Crystal & System & Method & Remark & Equilibrium length of the newly formed O-Si bond in the optimized product structure [Å] & Equilibrium length of the newly formed H-O bond in the optimized product structure [Å] \\
\hline
amorphous SiO$_{2}$ at a free-OH density of 1.4 nm⁻² & ligand transfer O* + Htfac → O-H* + tfac* (tfac = trifluoroacetylacetonate), which hands tfac to a top Si atom (originally bonded to 4 O), cell area 1.45 nm² & r2SCAN+rVV10 & one patch of a glass that a learned potential made; other bonds change too; the site is in a strained three-membered ring; the surface is metastable, as it has a lower form & 1.65 & 0.97 \\